{"compound": "CdSc", "space_group": "#221", "system": "on the lattice of AuCd", "method": "DFT-PBEsol", "density of states N(E) averaged over approximately EF ± 0.2 eV [states/eV per atom]": 1.209, "Fermi velocity averaged over the Fermi surface [10⁵ m/s]": 2.809}
{"compound": "V4C3N", "space_group": "Pm-3m", "method": "GFN1-xTB (tight binding)", "bulk elastic modulus [GPa]": 208}